DFT results

crystal & symmetry & functional & remark & ΔH_f [eV atom⁻¹] \\
\hline
MgIrZn & Amm2, No. 38 & BLYP & - & -0.48 \\
FrCdCl3 & Pm-3m & PBEsol+D3(BJ)+SOC & - & -1.62 \\
PdSn & Cmcm, No. 63 & optB88-vdW & doubtful: it includes the strain energy of another functional's geometry & -0.41 \\
CaLaAsSe & R3m, No. 160 & r²SCAN+D3(BJ) & - & -2.04 \\